DFT results

Task: estimate the r2SCAN+rVV10 result for a slab of Pca2_1 Hf$_{0.5}$Zr$_{0.5}$O$_{2}$(001) in contact on both sides with the Si face of short-circuited CoSi$_{2}$(001) electrodes (8 cation planes thick, ordered alloy, fluorite-type CoSi2 strained to fit the film, abrupt single-domain model, polarization counted from cubic fluorite, with 1/2 O added for each outermost cation at its top interface, polarized away from the top interface, at the interface that the polarization points away from) (remark: not checked against measurements; the electrode is strained by up to 5.1%).
Answer: areal density of contacts from the film's O to the electrode's Si 11.4 per nm², shortest length of contacts from the film's O to the electrode's Si 1.64 Å, mean length of contacts from the film's O to the electrode's Si 1.65 Å, areal density of contacts from the film's Zr to the electrode's Si 7.6 per nm², shortest length of contacts from the film's Zr to the electrode's Si 3.21 Å and mean length of contacts from the film's Zr to the electrode's Si 3.32 Å